Calculated properties

Within DFT-PBE, a Cl-on-C substitution (Cl(C)) in trigonal CTaV (P3m1, no. 156) (substituted fraction x = 1/9) is found to have a substitution energy of 3.20 eV.
A Sb-on-W substitution (Sb(W)) (site 2 of 4) in trigonal SeTe7W4 (P3m1, no. 156) (substituted fraction x = 1/12) was studied in MACE-MPA-0 (machine-learned potential) (remark: doubtful: it includes the strain energy of another functional's geometry), where its substitution energy equals 2.46 eV.
Pb substituting for Al in TiCuAl4 (I4/mmm) (1 in 16) was studied in DFT-PBEsol, where its substitution energy equals -0.16 eV.
A Se-on-P substitution (Se(P)) in tetragonal Al4As2PSb (P-42m, no. 111) (substituted fraction x = 1/4) was studied in DFT-PBE, where its substitution energy equals 0.46 eV.
Sb substituting for Ca in Li3CaMnN3 (R-3) (1 in 4) was studied in DFT-r2SCAN (remark: doubtful: it includes the strain energy of another functional's geometry), where its substitution energy equals 4.31 eV.
Within PET-OMAD-S (machine-learned potential), an In-on-Mg substitution (In(Mg)) (site 1 of 2) in tetragonal Mg3O5Zn2 (I4/mmm, no. 139) (substituted fraction x = 1/15) is found to have a substitution energy of 4.17 eV.
Within AM05, a Bi-on-Sn substitution (Bi(Sn)) in monoclinic Ge2O6Sn (C2/c, no. 15) (substituted fraction x = 1/4) (remark: doubtful: it includes the strain energy of another functional's geometry) is found to have a substitution energy of 2.45 eV.
Within DFT-r2SCAN, a Ce-on-La substitution (Ce(La)) in pyrochlore lanthanum dititanate (Fd-3m, no. 227) (substituted fraction x = 1/8) (remark: doubtful: it includes the strain energy of another functional's geometry) is found to have a substitution energy of 0.06 eV.
Cl substituting for O (site 3 of 3) in Ta2O5 (Cmmm) (1 in 20) was studied in DFT (LDA) (remark: doubtful: it includes the strain energy of another functional's geometry), where its substitution energy equals 3.50 eV.
Within SevenNet-l3i5+D3(BJ) (machine-learned potential), an O-on-N substitution (O(N)) (site 2 of 6) in trigonal AlInN2 (P3m1, no. 156) (substituted fraction x = 1/24) is found to have a substitution energy of -3.58 eV.
Within SevenNet-0 (machine-learned potential), Mn substituting for Mo in TaMoN2 (P-3m1) (1 in 9) is found to have a substitution energy of 0.64 eV.
N substituting for C (site 3 of 5) in SnSi4C5 (Cm) (1 in 15) was studied in DFT-PBEsol, where its substitution energy equals -1.10 eV.
A C-on-N substitution (C(N)) (site 1 of 4) in alpha-silicon nitride (substituted fraction x = 1/16) was studied in DFT-PBEsol, where its substitution energy equals 3.89 eV.
A N-on-O substitution (N(O)) in cubic Ba2O6SnZr (Fm-3m, no. 225) (substituted fraction x = 1/24) was studied in RPBE (remark: doubtful: it includes the strain energy of another functional's geometry), where its substitution energy equals 4.93 eV.
Within rSCAN, an In-on-Si substitution (In(Si)) (site 5 of 5) in tetragonal GePbSi14 (P-42m, no. 111) (substituted fraction x = 1/28) (remark: doubtful: it includes the strain energy of another functional's geometry) is found to have a substitution energy of 0.69 eV.
A Sn-on-Bi substitution (Sn(Bi)) in C15 Bi2Cs (substituted fraction x = 1/16) was studied in DFT-r2SCAN (remark: doubtful: it includes the strain energy of another functional's geometry), where its substitution energy equals 0.64 eV.